Simulation summary

Formula	Case	Functional	Remark	Result
hydroxylated α-Al2O3(0001), with 5.1 terminal OH and 5.1 bridging OH per nm²	surface Al atom (bonded to 4 O, and to Br of the adsorbate; 1.6 Å below the adsorbate-free surface's top heavy atom) beside reacted HBr (split into Br (on Al) and H (on O)), coverage 0.73 per nm²	HSE06 ΔSCF on r2SCAN+rVV10 geometries	its lab check passed, but had no case like this; its calibration, in a metal, may not carry over; other products may be lower	Al 2p3/2 BE (vs. E_vac of the adsorbate-free surface, one-point calibration to experiment) 80.33 eV
clean (111) surface of aluminum	surface Al atom (bonded to 9 Al, and to Si of the adsorbate; 0.2 Å above the adsorbate-free surface's top heavy atom) beside the adsorbed product of the step SiH4 → SiH3* + H*, coverage 0.91 per nm²	PBEsol ΔSCF on r2SCAN+rVV10 geometries	its lab check passed, but had no case like this; the product may have lower forms	Al 2p3/2 BE (vs. E_F, one-point calibration to experiment) 72.52 eV; Al 2p3/2 relative binding energy (substrate line set to zero) -0.12 eV